Computed values

HgZn3S4 (P-4m2), neutral Hg vacancy, under +1.2% of biaxial strain in the (001) plane (on the ordered crystal's own axes), 32-atom cell by PBEsol (remark: doubtful) → net spin moment of the cell 0.421 μB, largest spin moment on one atom 0.028 μB
tetragonal Sr2H2ClBr (P4mm, no. 99), Se_Cl, 1 in 4 by PBEsol → net spin moment of the cell 0.926 μB, largest spin moment on one atom 0.227 μB
gahnite (ZnAl2O4), Vac_Zn^×, 28-atom cell by PBE → net spin moment of the cell 2 μB, largest spin moment on one atom 0.253 μB
trigonal S (P3221, no. 154), I_S, 1 in 27 by RPBE → net spin moment of the cell 1 μB, largest spin moment on one atom 0.161 μB
GaAl5N6 (P3m1), Mg substituting for Al (site 3 of 5), 1 in 20 by PBEsol (remark: doubtful: the moment doesn't fit the electron count, so bands are partly filled on this k-mesh) → net spin moment of the cell 0.774 μB, largest spin moment on one atom 0.150 μB
orthorhombic Al5P2As2Sb (Imm2, no. 44), Ge_P (site 1 of 2), 1 in 6 by r2SCAN (remark: doubtful) → net spin moment of the cell 0.500 μB, largest spin moment on one atom 0.064 μB
2H-SiC (P63mc), neutral Li interstitial, 36-atom cell by PBE (remark: doubtful) → net spin moment of the cell 0.406 μB, largest spin moment on one atom 0.006 μB
rhombohedral In3AlP2As2 (R3m, no. 160), Ge_P (next to 1 Al and 3 In), 12.5% Ge by r2SCAN (remark: doubtful: the moment doesn't fit the electron count, so bands are partly filled on this k-mesh) → net spin moment of the cell 0.556 μB, largest spin moment on one atom 0.080 μB
monoclinic Ge3Si3N8 (Pm, no. 6), Vac_Ge^× (site 1 of 3), 28-atom cell by TPSS → net spin moment of the cell 3.999 μB, largest spin moment on one atom 0.685 μB
KLiMnO2 (C2/m), neutral Li vacancy, 30-atom cell by LDA → net spin moment of the cell 29 μB, largest spin moment on one atom 4.046 μB
tetragonal Mg2ZnO3 (I4/mmm, no. 139), N_O (next to 2 Mg and 4 Zn), under +0.75% of biaxial strain in the (001) plane, 16.7% N by HSE06 (remark: doubtful) → net spin moment of the cell 0.038 μB, largest spin moment on one atom 0.066 μB
rhombohedral GeSi3 (R3, no. 146), Vac_Si^× (site 3 of 5), 24-atom cell by PBE (remark: doubtful: the moment doesn't fit the electron count, so bands are partly filled on this k-mesh) → net spin moment of the cell 0.690 μB, largest spin moment on one atom 0.144 μB
tetragonal Cs2NiO2 (I4/mmm, no. 139), Ga_Ni, 1 in 5 by LDA → net spin moment of the cell 7 μB, largest spin moment on one atom 1.052 μB
Si5Ge3 (P-43m), neutral Si vacancy (next to 3 Ge and 1 Si), 32-atom cell by PBEsol (remark: doubtful) → net spin moment of the cell 0.275 μB, largest spin moment on one atom 0.054 μB
trigonal Sc3InGa2N6 (P3m1, no. 156), Vac_Ga^× (site 1 of 2), 48-atom cell by r²SCAN+rVV10 (remark: doubtful: the cell isn't fully relaxed) → net spin moment of the cell 2.375 μB, largest spin moment on one atom 0.468 μB
LiPF6 (R-3), neutral F vacancy, under +3% of biaxial strain in the (0001) plane (on the ordered crystal's own axes), 32-atom cell by PBEsol → net spin moment of the cell 1 μB, largest spin moment on one atom 0.296 μB